First-principles data

Mg1 S4 Zn3 [R3m] was studied in DFT (LDA), where its formation energy equals -1.05 eV/atom.
Ag9 Bi1 In1 Sn1 [P3m1] was studied in AM05, where its formation energy equals 0.01 eV/atom.